Lu2In2GaN5 (space group R-3m, rhombohedral); r²SCAN+D3(BJ); static dielectric constant κ: 40.4
CsGeF3 (space group R3c, rhombohedral); PBEsol; static dielectric constant κ: 7.1